First-principles data

Within PET-OMat-S (machine-learned potential), Zr2PbP in P63/mmc is found to have a Hill-averaged shear modulus GH of 30.21 GPa, an E_VRH of 81.78 GPa, an elastic stiffness constant C11 of 115.8 GPa, an elastic stiffness constant C12 of 80.91 GPa, an elastic stiffness constant C13 of 83.24 GPa and an elastic stiffness constant C33 of 112.0 GPa.
Within r2SCAN meta-GGA, barium magnesium fluoride (Ba₂MgF₆) in I4/mmm, #139 (+0.75% [001]/[100] shear strain) is found to have a strain-induced change in total energy of 0.099 meV atom⁻¹ and a shear stress τ of 0.311 GPa.
Within DFT-LDA, BaSrS2O8 in P-3m1 is found to have an elastic stiffness constant C33 of 109.0 GPa, an elastic stiffness constant C44 of 36.94 GPa, a Hill-averaged Poisson ratio of 0.340, a speed of sound (longitudinal, polycrystalline) of 5.412 km s⁻¹, a transverse sound velocity vt of the polycrystalline aggregate of 2.662 km s⁻¹ and a ΘD (elastic) of 354.7 K.
Fe₇Ni₂ intermetallic in P3̄1m, #162 was studied in MACE-MPA-0 (machine-learned potential), where its formation enthalpy equals 0.1 eV per atom.